Ta2Cd intermetallic [No. 139] was studied in r²SCAN (remark: doubtful: differences from other cells or methods may come from unequal k-meshes, smearings or other settings), where its elastic modulus C11 equals 181.6 GPa, its elastic modulus C12 equals 189.7 GPa, its elastic modulus C13 equals 108.2 GPa, its elastic modulus C33 equals 179.9 GPa and its elastic modulus C44 equals 103.9 GPa.
Sr2TiBiSe6 [R-3] was studied in MACE-MPA-0 (machine-learned potential), where its elastic modulus C11 equals 67.03 GPa, its elastic modulus C12 equals 50.23 GPa, its elastic modulus C13 equals 31.74 GPa, its elastic modulus C33 equals 22.95 GPa and its elastic modulus C44 equals 3.25 GPa.
B1 Ga2 In1 N4 [No. 160] was studied in GFN1-xTB (tight binding) (remark: doubtful: the cell is unstable against strain in DFT), where its elastic modulus C11 equals -238.1 GPa, its elastic modulus C12 equals 499.0 GPa, its elastic modulus C13 equals 81.12 GPa, its elastic modulus C33 equals 251.2 GPa and its elastic modulus C44 equals 37.42 GPa.
Within MACE-MPA-0 (machine-learned potential), CrFe5Cu2 [I4/mmm] is found to have an elastic modulus C11 of 140.8 GPa, an elastic modulus C12 of 161.2 GPa, an elastic modulus C13 of 100.3 GPa, an elastic modulus C33 of 166.4 GPa and an elastic modulus C44 of 97.17 GPa.
copper aluminum fluoride (CuAlF4) [No. 215] was studied in LDA (remark: doubtful: the cell is unstable against strain in DFT), where its elastic modulus C11 equals 81.03 GPa, its elastic modulus C12 equals 83.64 GPa and its elastic modulus C44 equals -75.46 GPa.
Within SevenNet-0 (machine-learned potential), ScAu4Sn intermetallic [No. 216] is found to have an elastic modulus C11 of 108.0 GPa, an elastic modulus C12 of 95.27 GPa and an elastic modulus C44 of -15.88 GPa.
CrMn2Cu intermetallic [No. 225] was studied in r²SCAN (remark: doubtful: the cell is unstable against strain in DFT), where its elastic modulus C11 equals -228.2 GPa, its elastic modulus C12 equals -53.73 GPa and its elastic modulus C44 equals 112.4 GPa.
Within r²SCAN, VFe intermetallic [No. 123] (remark: doubtful: the cell is unstable against strain in DFT) is found to have an elastic modulus C11 of 373.3 GPa, an elastic modulus C12 of 49.08 GPa, an elastic modulus C13 of 90.47 GPa, an elastic modulus C33 of 294.4 GPa and an elastic modulus C44 of 61.90 GPa.
Within PBEsol, potassium plutonium chloride (K2PuCl6) [No. 164] is found to have an elastic modulus C11 of 28.74 GPa, an elastic modulus C12 of 10.40 GPa, an elastic modulus C13 of 6.45 GPa, an elastic modulus C33 of 18.97 GPa, an elastic modulus C44 of -3.69 GPa and a largest on-site spin moment of 3.944 μ_B.
La6Co2Ni intermetallic [No. 162] was studied in SevenNet-0 (machine-learned potential) (remark: doubtful: it relaxed to a cell whose proportions differ from the given one's by over 8%), where its elastic modulus C11 equals 27.48 GPa, its elastic modulus C12 equals 37.44 GPa, its elastic modulus C13 equals 31.68 GPa, its elastic modulus C33 equals 46.60 GPa and its elastic modulus C44 equals 5.43 GPa.
cesium rhenium chloride (CsReCl6) [No. 166] was studied in MACE-MPA-0 (machine-learned potential), where its elastic modulus C11 equals 18.34 GPa, its elastic modulus C12 equals 7.86 GPa, its elastic modulus C13 equals 2.93 GPa, its elastic modulus C33 equals 23.43 GPa and its elastic modulus C44 equals -0.48 GPa.
Within rVV10, ZrTeClI [R3m] (remark: doubtful: the cell is unstable against strain in DFT) is found to have an elastic modulus C11 of 56.87 GPa, an elastic modulus C12 of 65.22 GPa, an elastic modulus C13 of 14.09 GPa, an elastic modulus C33 of 30.72 GPa and an elastic modulus C44 of 7.57 GPa.
calcium scandium iron oxide (CaSc2FeO6) [No. 148] was studied in PET-OMat-S (machine-learned potential), where its elastic modulus C11 equals 234.6 GPa, its elastic modulus C12 equals 93.21 GPa, its elastic modulus C13 equals 34.35 GPa, its elastic modulus C33 equals 200.5 GPa and its elastic modulus C44 equals -47.44 GPa.
Cs2Rb2HgSb2 [R-3m] was studied in PET-MAD-S 1.6 (machine-learned potential), where its elastic modulus C11 equals 12.01 GPa, its elastic modulus C12 equals 7.39 GPa, its elastic modulus C13 equals 5.53 GPa, its elastic modulus C33 equals 26.08 GPa and its elastic modulus C44 equals 0.59 GPa.